{"compound": "orthorhombic Nb1 Si6 Ta1 W1(100) surface", "space_group": "Fmm2, orthorhombic", "system": "thickness t = 9.2 Å", "method": "DFT-PBEsol", "γ_surf [J/m2]": 2.33}